[PBE] HfZr2TiO8 (space group I-4) (remark: doubtful: it includes the strain energy of another functional's geometry): excess enthalpy over a mechanical mixture of I-42m Hf3TiO8 and I-42m Zr3TiO8 = 0.158 meV per atom